Computed values

| Compound | Case | Functional | Remark | Result |
|---|---|---|---|---|
| clean amorphous HfO2 | bis(ethylcyclopentadienyl)ruthenium adsorbed on a full inhibitor layer of (dimethylamino)trimethylsilane (bound by SiMe3(NMe2) → SiC3H9* + C2H6N*; 0.8 per nm²), surface cell area 1.19 nm² | r2SCAN+rVV10 | not checked against measurements; one patch of a glass that a learned potential made | adsorption energy for molecular (undissociated) adsorption, negative if favorable -1.13 eV |
| bare Ru(0001) surface | tricarbonyl(trimethylenemethane)ruthenium adsorbed on a full inhibitor layer of octylphosphonic acid (bound by OctPO3H2 → PC8H18O3* + ½ H2; 5.7 per nm²), less one molecule per cell,, in-plane cell area 1.57 nm², pressure of the gas 10 Pa | transition-state theory on r2SCAN+rVV10 | not checked against measurements; the reference layer relaxed to a lower form; with estimated vibrations | log10(θ) at adsorption-desorption equilibrium for the intact molecule, 250 °C, reactions ignored -8.9 |
| bare Cu(111) surface | reaction [C3H2N2]H* + HfCl4 → [C3H2N2]HfCl3* + HCl at a full inhibitor layer of imidazole (bound by imidazole → C3H3N2* + ½ H2; 6.1 per nm²), surface cell area 1.48 nm² | r2SCAN+rVV10 | - | interatomic distance between the reacting hydrogen and chlorine atoms at the transition state 1.32 Å; interatomic distance between the reacting hafnium and nitrogen atoms at the transition state 2.26 Å; interatomic distance between the reacting nitrogen and hydrogen atoms at the transition state 2.01 Å; interatomic distance between the reacting hafnium and chlorine atoms at the transition state 2.77 Å |
| methylated amorphous SiO2 with 2.8 × 10¹⁴ Si-CH3/cm² and 1.4 × 10¹⁴ OH/cm² (SiOCH model) | reaction OH* + PhPO3H2 → C6H6O3P* + H2O (PhPO3H2 = phenylphosphonic acid), in-plane cell area 1.45 nm², pressure of the gas 10 Pa | transition-state theory on ωB97M-V//r2SCAN+rVV10 | r2SCAN+rVV10 missed its lab check on sticking probabilities; a higher saddle may lie on the way; one patch of a glass that a learned potential made; the slab may have a lower form | Arrhenius Ea of the reaction from the adsorbed state at 250 °C 0.99 eV; log10 of the first-order rate constant for reaction of the adsorbed species, in s⁻¹, at 250 °C 2.8; base-10 logarithm of the reverse rate coefficient in s⁻¹ at 250 °C 7.3; log10 of the probability of reaction per gas-surface collision at 250 °C -3.2 |
| NH2- and H-passivated Si(100)-(2×1) with one of each on every dimer and the NH2 groups lined up on a single side of the row | MoCl5 adsorbed, surface cell area 1.18 nm² | HSE06-D3(BJ)//r2SCAN+rVV10 | not checked against measurements; includes a rearrangement of the surface; the adsorbed molecule has a nearly broken bond | adsorption energy for molecular (undissociated) adsorption, negative if favorable -3.11 eV |
| Si0.5Ge0.5(100)-(2×1), with one Cl on each dimer atom | Si3H8 adsorbed, 1.22 nm² cell | rev-vdW-DF2//r2SCAN+rVV10 | not checked against measurements; one random arrangement of the alloy | adsorption energy for molecular (undissociated) adsorption, negative if favorable -0.32 eV |
| bare W(110) | reaction Ta(NMe2)5 → Ta(NMe2)4* + NMe2* (Ta(NMe2)5 = pentakis(dimethylamido)tantalum) at a full inhibitor layer of butanethiol (bound by BuSH → C4H9S* + ½ H2; 6.1 per nm²), 1.48 nm² cell, gas at 10 Pa | transition-state theory on r2SCAN+rVV10 | not checked against measurements; a surface atom is drawn up, over an unknown barrier; from a constrained structure, not a true saddle; its electronic state is in doubt; with estimated vibrations | log10 of the attempt frequency for reaction from the adsorbed state in s⁻¹ at 250 °C 9.6; log10 of the first-order rate constant for reaction of the adsorbed species, in s⁻¹, at 250 °C -92.9 |
| hydroxylated monoclinic ZrO2(-111), with 4.5 bridging OH per nm², carrying the product of O-H* + MoCp2H2 → O-MoH2(C5H5)* + CpH | reaction MoH2(C5H5)* + H2 → MoH3* + CpH, 1.33 nm² cell, gas at 10 Pa | transition-state theory on rev-vdW-DF2//r2SCAN+rVV10 | not checked against measurements | −kB d ln k_des/d(1/T) of the gaseous product at 250 °C 1.40 eV; log10 k_des (k_des in s⁻¹) for the gaseous product at 250 °C 4.6 |
| amorphous Al2O3 with 7.2 OH per nm² | reaction O-[C3H9Si]* + ZnEt2 → O-ZnEt* + [C3H9Si]Et (ZnEt2 = diethylzinc) at a full inhibitor layer of (dimethylamino)trimethylsilane (bound by SiMe3(NMe2) + H* → SiC3H9* + C2H7N; 2.7 per nm²), 1.11 nm² cell, gas at 10 Pa | transition-state theory on HSE06-D3(BJ)//r2SCAN+rVV10 | not checked against measurements; one patch of a glass that a learned potential made; the slab has a lower form; with estimated vibrations | log₁₀ of the net reaction rate per surface site (s⁻¹) at 150 °C, side reactions ignored -16.0; log₁₀ of the net reaction rate per surface site (s⁻¹) at 250 °C, side reactions ignored -13.1; log₁₀ of the net reaction rate per surface site (s⁻¹) at 350 °C, side reactions ignored -11.1 |
| bare Mo(110) surface | reaction InCp → In* + C5H5* (InCp = (cyclopentadienyl)indium) at a full inhibitor layer of (dimethylamino)trimethylsilane (bound by SiMe3(NMe2) → SiC5H14N* + ½ H2; 2.0 per nm²), less one molecule per cell,, in-plane cell area 1.54 nm², pressure of the gas 10 Pa | transition-state theory on r2SCAN+rVV10 | not checked against measurements; with estimated vibrations | log₁₀ of the net reaction rate per surface site (s⁻¹) at 150 °C, side reactions ignored 4.3; log₁₀ of the net reaction rate per surface site (s⁻¹) at 250 °C, side reactions ignored 4.1; log₁₀ of the net reaction rate per surface site (s⁻¹) at 350 °C, side reactions ignored 3.7 |
| wurtzite CoO(0001) with 5.7 bridging OH per nm² (a model of native cobalt oxide) | reaction O-H* + SiMe2(NMe2)2 → O-SiMe2(NMe2)* + HNMe2 (SiMe2(NMe2)2 = bis(dimethylamino)dimethylsilane), surface cell area 1.40 nm² | r2SCAN+rVV10 | - | dTS(H–N) of the bond formed in the reaction 1.05 Å; dTS(Si–O) of the bond formed in the reaction 2.50 Å; dTS(O–H) of the bond cleaved in the reaction 1.78 Å; lower bound on ν_imag of the transition state 136 cm⁻¹ |
| clean TiN (100) facet | reaction [C6H5N]H* + AlHMe2 → [C6H5N]AlHMe* + CH4 (AlHMe2 = hydridodimethylaluminium) at a full inhibitor layer of aniline (bound by aniline → C6H6N* + ½ H2; 4.5 per nm²), surface cell area 1.78 nm² | rev-vdW-DF2//r2SCAN+rVV10 | not checked against measurements | reaction energy from the separated reactants to the adsorbed products -0.89 eV; overall reaction energy, separated reactants to separated products -1.10 eV |
| non-crystalline RuO2 skin on Ru(0001) carrying 3.8 OH groups per nm² (native oxide of ruthenium, modelled) | bis(ethylcyclopentadienyl)ruthenium adsorbed on a full inhibitor layer of pyridine (bound by pyridine → pyridine*; 1.9 per nm²), less one molecule per cell,, in-plane cell area 1.57 nm², pressure of the gas 10 Pa | transition-state theory on optB88-vdW//r2SCAN+rVV10 | not checked against measurements; its electronic state is in doubt; one patch of a glass that a learned potential made; with estimated vibrations | log10(θ) at adsorption-desorption equilibrium for the intact molecule, 250 °C, reactions ignored 0.0 |
| bare Ir(111) surface | reaction Ru(EtCp)2 → Ru(EtCp)* + EtCp* (Ru(EtCp)2 = bis(ethylcyclopentadienyl)ruthenium) at a full inhibitor layer of aniline (bound by aniline → aniline*; 1.3 per nm²), in-plane cell area 1.59 nm², pressure of the gas 10 Pa | transition-state theory on r2SCAN+rVV10 | not checked against measurements; from a constrained structure, not a true saddle; the product can fall back, so it assumes a further step that takes 1 s; the top may be a constrained point on the way into the layer; with estimated vibrations | log₁₀ of the net reaction rate per surface site (s⁻¹) at 150 °C, side reactions ignored 4.1; log₁₀ of the net reaction rate per surface site (s⁻¹) at 250 °C, side reactions ignored 4.0; log₁₀ of the net reaction rate per surface site (s⁻¹) at 350 °C, side reactions ignored 2.3 |
| amorphous Si2N2O with 1.7 NH2, 3.4 OH and 3.4 NH per nm² | reaction O-[C3H9Si]* + Hf(NMe2)4 → O-Hf(NMe2)3* + [C3H9Si]NMe2 (Hf(NMe2)4 = tetrakis(dimethylamido)hafnium) at a full inhibitor layer of (dimethylamino)trimethylsilane (bound by SiMe3(NMe2) + H* → SiC3H9* + C2H7N; 2.5 per nm²), 1.18 nm² cell | HSE06-D3(BJ)//r2SCAN+rVV10 | not checked against measurements; its edge-sharing tetrahedra may be unusually reactive; one patch of a glass that a learned potential made; the slab has a lower form | reaction energy from the separated reactants to the adsorbed products 1.49 eV; overall reaction energy, separated reactants to separated products -0.29 eV |